Calculated properties

formula & space group & case & theory & remark & result \\
\hline
initially bare 4H-SiC(11-20) after adsorption of 7.5 HCl per nm² & - & removal of one surface atom as SiCl(g), 1.07 nm² supercell & RPBE//r²SCAN+rVV10 & not checked against measurements; an upper bound & removal energy at the easiest site found, with any ligands taken from the surface 6.77 eV \\
Al2O3 on 4H-SiC(0001) & - & O vacancy (charge 0; 5.3 Å into the amorphous Al2O3 from the interface at the C face (000-1) of 4H-SiC; nearest its centre are Al at 1.3 Å, Al at 1.9 Å and O at 2.3 Å) in a stack & PBEsol on HSE06 geometries & atoms' shifts narrowly missed their lab check; one small model of the interface & Al 2p ΔBE due to the defect (initial state, single atom, r = 1.3 Å from the defect centre) -0.27 eV; Al 2p ΔBE due to the defect (initial state, single atom, r = 1.9 Å from the defect centre) -0.84 eV; O 1s ΔBE due to the defect (initial state, single atom, r = 2.3 Å from the defect centre) 0.33 eV; O 1s ΔBE due to the defect (initial state, single atom, r = 2.6 Å from the defect centre) 0.04 eV; Al 2p ΔBE due to the defect (initial state, single atom, r = 2.6 Å from the defect centre) -0.19 eV; defect-induced ΔEB(O 1s) (initial state, one atom 2.7 Å from the defect center, 3rd highest of 3 distinct values there) -0.23 eV \\
RuAl (ruthenium aluminide) & Pm-3m & vacancy-mediated Ti diffusion, from Ti_Ru plus V_Ru, ground-state pair has Ti moved to the Al sublattice, rich-limit chemical potentials from the elements or vanishing vacancy formation energy, competing compounds neglected & PBEsol on r²SCAN geometries & the same calculation in r2SCAN missed its lab check; an upper bound; diffusion in real samples may be far faster & Ea for diffusion, equilibrium cv, Ru-rich 3.83 eV; Ea for diffusion, equilibrium cv, Al-rich 2.58 eV \\
bare Ir(111) surface & - & band of the Mo-O stretch of O bonded to Ir and Mo (one mode per cell) at the reacting site after the step MoOCl4 → MoOCl3* + Cl*, 1.0 nm² surface cell & PBEsol & the product may have lower forms & average length of the stretching bonds 1.772 Å \\
pre-reactive complex for gas-phase ligand exchange between AlF3 and BBr3 to form AlBrF2 and BBr2F & - & multiplicity: singlet & ωB97X-D3(BJ) & - & entropy difference ΔS vs. free reactants (298 K, 1 bar) -141.3 J/(mol K); overall charge on the first reactant's atoms by Hirshfeld (stockholder) partitioning -0.34 e \\
amorphous In-Ga-Zn oxide (In:Ga:Zn = 2:1:2) & - & In atom (neighbours O at 2.11, 2.15, 2.23, 2.23, 2.29 and 2.36 Å; nearest metal Ga at 3.15 Å; 3.82 Å from the defect) at an O vacancy (charge +2; the missing O was bonded to 1 In, 1 Ga and 1 Zn; nearest metals Ga at 1.9 Å, Zn at 2.0 Å, In at 2.6 Å, Ga at 3.3 Å and Ga at 3.3 Å) & LAK ΔSCF on r²SCAN geometries & not checked against measurements; a learned potential made the glass; includes a lasting rearrangement of the glass; without the cell's charged background, about 0.2 eV higher per unit of positive charge & core-electron binding energy shift ΔCEBE of In 3d from the In mean in the defect-free film 0.41 eV \\
the reaction Al(CH3)2Cl* → Al(CH3)2* + Cl* on Al/Ni-terminated NiAl(110) precovered with 1.2 iPr-dad per nm² & - & 1.64 nm² cell, iPr-dad: 1,4-diisopropyl-1,4-diazabutadiene & optB88-vdW//rev-vdW-DF2 & the same calculation in rev-vdW-DF2 missed its lab check on clean surfaces' barriers; the saddle has no imaginary mode on a rigid slab & barrier height from the adsorbed reactant to the transition state 0.20 eV; TS energy vs. gas-phase reactant -1.31 eV \\
monoclinic zirconium dioxide & P21/c & nearest-neighbor Cl_O–Ca_Zr pair, -2 charge state, spin-1/2, at the O site with 3 Zr neighbors at an average distance of 2.09 Å, near-C1 symmetry & HSE06 & - & total spin-up minus spin-down population of the Ca atoms 0.00 electrons; total spin-up minus spin-down population of the Cl atoms 0.01 electrons; total spin-up minus spin-down population of the O atoms 0.28 electrons; total spin-up minus spin-down population of the Zr atoms 0.71 electrons \\
thermal ALD of W on W(110) using W(C6H6)2 and NH3 & - & doses: 10 Pa for 2 s then 100 Pa for 10 s, with 5 s purges & a mean-field microkinetic model on r²SCAN+rVV10//rev-vdW-DF2 (worse than guessing on published processes) & this model missed its lab check; the model has no sink for the precursor's carbon, so any that stays limits growth; saturation is unsure, as dense layers rebuild the surface; no growth of W, with solid C favoured; that may be false, as this functional puts deposition too far uphill & net W gain per ALD cycle at a substrate temperature of 200 °C 0.00 atoms/nm² \\
near-surface Cl diffusion into the Si-terminated PtSi(011) slab & - & axes b < a < c, 1.3 Cl atoms/nm², from its most stable site on the surface to that 2.37 to 4.73 Å deep & rev-vdW-DF2 & not checked against measurements; rough, as the saddle is mainly a motion of other atoms; the saddle leads to a state with a displaced host atom & ΔZPE‡ 0 eV; rate prefactor ν at 300 °C 1.1e+12 s⁻¹ \\
near-surface H diffusion into the Si-terminated ZrSi2(021) slab & - & axes c < a < b, 1.6 H atoms/nm², from its most stable site on the surface to that up to 2.58 Å deep, no tunneling & RPBE + harmonic transition-state theory on rescaled rev-vdW-DF2 geometries and vibrations & not checked against measurements & log₁₀ k (T = 200 °C, k in s⁻¹) 3.4; log₁₀ k (T = 300 °C, k in s⁻¹) 5.1; log₁₀ k (T = 400 °C, k in s⁻¹) 6.2 \\
vitreous HfO2 & - & reaction Hf-O + H2S → Hf-SH + H-O of one molecule with one Hf-O bond, attack on Hf bonded to 5 O, cleaving one typical 2.01 Å bond to O that links 3 Hf, at 104° and 137° to that bond & r²SCAN+rVV10 & this method missed its lab check on reaction energies; a learned potential made the glass; other bonds change too; the search is unsure in glasses with a metal; the attacked bond doesn't fully break & reaction Gibbs energy at 25 °C and 1 bar partial pressure of each gas 3.09 eV; reaction Gibbs energy at 400 °C and 1 bar partial pressure of each gas 3.78 eV; reaction Gibbs energy at 900 °C and 1 bar partial pressure of each gas 4.66 eV \\
ZnO (zinc(II) oxide) & - & Cr_Zn defect, q = +2, S = 2/2, n_def = 1×10²⁰ cm⁻³, without phonon–carrier scattering, orientational average & HSE06 (partly with r²SCAN force constants) + T-matrix and Boltzmann transport & the same calculation in r2SCAN missed its lab check on dopants that give free carriers; the defect's scattering is probably a little low; leaves out scattering by the defect's spin or reorientation & phonon thermal conductivity degradation (T = 300 K) 25 %; increase in thermal resistivity at room temperature 6.2 m K/kW \\
first intermediate in the aqueous cleavage of the Si-O bond of Si(OSiH3)3-OH (a cluster model of SiO2) by water (helped by ethylenediamine) & - & 3 further explicit waters, etchant at 1 mol/L, associative path; at this point: adduct & ωB97M-V/SMD//B3LYP-D4 & - & Wiberg bond index of the Si–O bond to the leaving group 0.72; IAO charge on the central Si atom 1.85 e; IAO atomic charge on the departing O atom -0.90 e \\
GaAs(110) (clean surface) & - & surface Ga atom (bonded to 3 As, and to N of the adsorbate; 0.2 Å below the adsorbate-free surface's top heavy atom) beside intact adsorbed ZrCp(NMe2)3, θ = 0.74 nm⁻² & r²SCAN+rVV10 & - & min. Ga-As bond distance 2.44 Å; d_max(Ga–As) 2.51 Å; Ga–N(ads) bond length 2.02 Å \\
zinc blende GaN with Be on 12.5% of the cation sites and Ge on 12.5% of the cation sites & - & stress-free, one quasi-random Ga36Be6Ge6N48 cell & HSE06 on r²SCAN+rVV10 geometries & not checked against measurements & energy relative to the wurtzite phase -10.6 meV per formula unit \\